Calculated properties

G0W0@ωB97X-D3(BJ)//ωB97X-D3(BJ) predicts that gaseous AlMe2(hfac) (name: (hexafluoroacetylacetonato)dimethylaluminium) (remark: not checked against measurements) has a vertical ionization energy from occupied level 2 (counted from the HOMO, degenerate levels as one) of 10.9 eV, a vertical ionization energy from occupied level 3 (counted from the HOMO, degenerate levels as one) of 11.7 eV, a vertical ionization energy from occupied level 4 (counted from the HOMO, degenerate levels as one) of 12.0 eV, a vertical ionization energy from occupied level 5 (counted from the HOMO, degenerate levels as one) of 13.6 eV, a vertical ionization energy from occupied level 6 (counted from the HOMO, degenerate levels as one) of 13.7 eV and a vertical ionization energy from occupied level 7 (counted from the HOMO, degenerate levels as one) of 13.7 eV.
optB88-vdW//rev-vdW-DF2 gives CH3 adsorbed on Al-terminated Al3Ta(110) precovered with 9.3 C per nm² (1.4 nm² cell) (remark: the same calculation in rev-vdW-DF2 missed its lab check on clean surfaces; the surface itself rearranges; the layer rearranges into a lower form than its reference; the layer has a lower arrangement that the search missed; the search may have missed a lower arrangement of the layer; may include a further rebuilding of the surface) an adsorption energy E_ads (negative = bound) of -2.68 eV.